First-principles data

- CdHfSb in P4/nmm, on the lattice of ZnHfSb: r²SCAN density of states within about 0.2 eV of the Fermi level 0.354 states/eV per atom
- SrMgCu₂ in R3m, keeping the SrMgZn₂ lattice: optB86b-vdW density of states within about 0.2 eV of the Fermi level 0.492 states/eV per atom, mean Fermi velocity 6.296 10⁵ m/s
- TaNi₅ in P-62m, under uniaxial strain of -4.5% in the [0001] direction, other dimensions fixed: r²SCAN density of states within about 0.2 eV of the Fermi level 0.683 states/eV per atom, energy relative to the unstrained cell 32.02 meV/atom, uniaxial stress, positive in tension -21.03 GPa
- RuCu₄Al₃ in P3m1: AM05 density of states within about 0.2 eV of the Fermi level 0.461 states/eV per atom
- Pb₂Ge₃ in Imma, keeping the Sn₂Ge₃ lattice: GGA-PBEsol density of states within about 0.2 eV of the Fermi level 0.179 states/eV per atom
- Ca₂N₂S in C2/c, +1.6% uniaxial deformation along [010]: r²SCAN density of states within about 0.2 eV of the Fermi level 0.494 states/eV per atom, energy relative to the unstrained cell 0.961 meV/atom, uniaxial stress, positive in tension 1.027 GPa
- InScSeTe₂ in R-3m: rVV10 density of states within about 0.2 eV of the Fermi level 0.198 states/eV per atom
- HfTiPd in P4/nmm: r2SCAN+SOC density of states within about 0.2 eV of the Fermi level 0.637 states/eV per atom
- TiCoCuIn in F-43m: GGA-PBEsol density of states within about 0.2 eV of the Fermi level 0.962 states/eV per atom, mean Fermi velocity 2.360 10⁵ m/s, shear modulus (Hill average) 43.02 GPa, Young's modulus (Hill average) 118.4 GPa, elastic constant C11 197.3 GPa, elastic constant C12 140.2 GPa
- W₄Rh in I4/m, keeping the W₄Ag lattice: r2SCAN+SOC density of states within about 0.2 eV of the Fermi level 0.993 states/eV per atom
- YAu2Cd in Fm-3m: r2SCAN+SOC density of states within about 0.2 eV of the Fermi level 0.461 states/eV per atom
- MnPt2 in Immm: r2SCAN+SOC (remark: not the ground state) density of states within about 0.2 eV of the Fermi level 0.958 states/eV per atom, largest spin moment on one atom 3.977 μB, largest orbital moment on one atom, in size 0.038 μB
- MgScTi in P3m1, on the lattice of MgScZr: HSE density of states within about 0.2 eV of the Fermi level 0.737 states/eV per atom, mean Fermi velocity 2.350 10⁵ m/s
- ordered In₀.₇₅Al₀.₂₅ in Cmmm: r2SCAN+SOC density of states within about 0.2 eV of the Fermi level 0.424 states/eV per atom
- ZrNbGe₂Sb₂ in P4mm, biaxially strained by -2% in the (001) plane: HSE density of states within about 0.2 eV of the Fermi level 0.211 states/eV per atom, energy relative to the unstrained cell 13.24 meV/atom, mean in-plane stress, positive in tension -5.511 GPa
- Ta₃W₂Co in P4/mmm: SOGGA density of states within about 0.2 eV of the Fermi level 0.832 states/eV per atom
- La₂Pd₂SiAs in P-6m2, under an applied pressure of 2 GPa: HSE density of states within about 0.2 eV of the Fermi level 0.376 states/eV per atom
- TiAu5 in Cmmm, at 20 GPa: PBEsol+SOC density of states within about 0.2 eV of the Fermi level 0.723 states/eV per atom, largest spin moment on one atom 0.382 μB, largest orbital moment on one atom, in size 0.011 μB
- stannite copper manganese tin selenide in I-42m: N12 density of states within about 0.2 eV of the Fermi level 0.244 states/eV per atom, spin polarisation near the Fermi level 19.96 %, largest spin moment on one atom 3.889 μB
- LaCuSi in P6₃/mmc, -4.5% uniaxial deformation along [11-20]: r2SCAN+SOC density of states within about 0.2 eV of the Fermi level 0.620 states/eV per atom
- Ca2RhZn3 in R-3m: HSE density of states within about 0.2 eV of the Fermi level 0.519 states/eV per atom, shear modulus (Hill average) 28.17 GPa, Young's modulus (Hill average) 74.01 GPa, elastic constant C11 101.3 GPa, elastic constant C12 47.16 GPa, elastic constant C13 45.38 GPa
- Ag₃Cu in I4/mmm: HSE density of states within about 0.2 eV of the Fermi level 0.236 states/eV per atom, mean Fermi velocity 15.01 10⁵ m/s
- WSeTe in C2/m: HSE06+D3(BJ) density of states within about 0.2 eV of the Fermi level 0.167 states/eV per atom
- Sn7Si in R3m, +0.75% biaxial strain in the (11-20) plane: HSE density of states within about 0.2 eV of the Fermi level 0.031 states/eV per atom, energy relative to the unstrained cell 1.138 meV/atom, mean in-plane stress, positive in tension 0.734 GPa